First-principles data

1. sapphire (Al2O3), substitutional platinum impurity at the aluminum site (PtAl), charge -3, atom: Al with 6 O at 1.77 to 2.24 Å, 3.0 Å from the defect: HSE06 ΔSCF on r²SCAN geometries (remark: such values missed their lab check, which had only other elements) Al 2p XPS chemical shift relative to the defect-free host -1.42 eV